{"compound": "OH adsorbed on Rh(111) precovered with 1.3 hfac per nm²", "system": "1.57 nm² cell, hfac: hexafluoroacetylacetonate", "method": "rev-vdW-DF2", "minimum adsorbate–surface O–Rh distance [angstrom]": 2.09, "intramolecular O–H bond length of the adsorbed species [angstrom]": 0.99}